First-principles data

Task: estimate the r2SCAN+rVV10 result for Au2 La2 Sb1 in P4/mbm, no. 127.
Answer: resistivity × MFP, worst axis 26.2 ×10⁻¹⁶ Ω m²